Simulation summary

Compound, Case, Theory, Remark, Result
As substituting for Si at the coincidence interface of C54 TiSi2(001) with Ti-terminated TiN(111), "solute coverage of one atom per 1.38 nm², surface unit cells matched 7:19, relative rotation 4.2°, -3.1% and -3.6% strain on TiN, a < b < c setting", r2SCAN, "not checked against measurements; an idealized interface, with no sites tried inside the TiN; may not be fully relaxed; the host has moments that may be an artifact; the interface was relaxed in a higher electronic state; the conductor would break within itself first", free-surface segregation energy from a substitutional site in bulk TiSi2 (negative if bound) (solute on the TiN fracture surface) -1.60 eV
Cl substituting for Si at the coincidence interface of C54 TiSi2(001) with Ru(0001), "one solute per 0.79 nm² of interface, 1:3 commensurate surface cells, twist angle 29.9°, in-plane strains of 2% and 1.4% in Ru, axes chosen so that a < b < c", r2SCAN, "not checked against measurements; an idealized interface, with no sites tried inside the Ru; a lower, rearranged form isn't counted; the conductor would break within itself first", free-surface segregation energy from a substitutional site in bulk TiSi2 (negative if bound) (solute on the TiSi2 fracture surface) -2.92 eV